DFT results

| Formula | Space group | Functional | Result |
|---|---|---|---|
| O1 S3 Sb3 | P63/m, #176 | r2SCAN, intrinsic part, bands filled at 300 K | spin Hall conductivity (r2SCAN) 61 ħ/e S/cm |
| As1 Au3 Sr2 | Fmmm, #69 | Eliashberg theory (on r2SCAN's linear response, with PBEsol's spin-orbit correction) | λ⟨ω²⟩ (r2SCAN, with any SOC correction) 73 meV²; ω_log 9.7 meV |